Simulation summary

According to r2SCAN+rVV10, a gain peak (mostly the antisymmetric deformation of CH3 bonded to N) in the infrared difference spectrum (after less before, reacting groups only, field normal to the surface, 20 cm-1 line width) of the step Si-H* + HfCp(NMe2)3 → Si-Hf(C5H5)(NMe2)2* + HNMe2 on H/Si(100)-(2×1) at 1 ML coverage (one H on each dimerized Si) (cell area 1.2 nm²) (remark: not checked against measurements; the product may have lower forms) has an infrared intensity gained (per cell, as that of one line of the same height) of 2.4 km/mol.